First-principles data

In₂PdSc [C2/m, #12] was studied in HSE12, where its calculated E_gap equals 0.00 eV.

A sheet of PbGeI4 [C2/m] (1 layer) was studied in HISS+SOC, where its calculated E_gap equals 2.72 eV.